{"compound": "Al25.5Nb8.8La2.2O63.5 glass", "method": "r2SCAN+rVV10", "remark": "a learned potential made the glass", "harmonic heat capacity at 100 K [J/(g K)]": 0.202, "harmonic heat capacity at 150 K [J/(g K)]": 0.332, "harmonic heat capacity at 200 K [J/(g K)]": 0.442, "harmonic heat capacity at 250 K [J/(g K)]": 0.531, "harmonic heat capacity at room temperature [J/(g K)]": 0.600, "harmonic heat capacity at 400 K [J/(g K)]": 0.694}